Crystal	Symmetry	System	Functional	Remark	Result
In2Al2BP5	Cm	+1.2% biaxial strain in the (010) plane	DFT-PBEsol	-	E_strain 3.194 meV atom⁻¹; mean biaxial stress (tension positive) 2.162 GPa
Ga2 Sr1	P6/mmm, hexagonal	uniaxial strain ∥ [1-100]: +4.5%, transverse dimensions constant	LAK	doubtful	E_strain 18.30 meV atom⁻¹
In1 Ni2 Np2	P4/mbm, tetragonal	uniaxial strain ∥ [110]: +3.6%, transverse dimensions constant	DFT-PBEsol	not the ground state; doubtful	E_strain 9.950 meV atom⁻¹
chalcopyrite ZnSnAs2	I-42d, tetragonal	+1.5% (001) biaxial strain	DFT-PBEsol	-	E_strain 2.777 meV atom⁻¹; mean biaxial stress (tension positive) 1.250 GPa
R-phase NiTi	P-3, trigonal	+0.5% uniaxial deformation along [0001]	MACE-MPA-0 (machine-learned potential)	-	E_strain 0.100 meV atom⁻¹; uniaxial stress (tension positive) 0.473 GPa
Al2 Cu3 Zn1	Imma, orthorhombic	-2.4% (001) biaxial strain	DFT (r2SCAN)	doubtful	E_strain 14.71 meV atom⁻¹
Ag1 Pt6 Zr1	P4/mmm, tetragonal	-1.2% (001) biaxial strain	PET-OMat-S (machine-learned potential)	-	E_strain 3.088 meV atom⁻¹; mean biaxial stress (tension positive) -2.548 GPa
cooperite (PtS)	-	-0.75% (001) biaxial strain	GFN1-xTB (tight binding)	doubtful: it relaxed to a cell whose proportions differ from the given one's by over 8%	E_strain 0.564 meV atom⁻¹; mean biaxial stress (tension positive) -0.649 GPa